r²SCAN+U gives Bi2MnTiO6 in P21, monoclinic a formation energy of -2.08 eV per atom.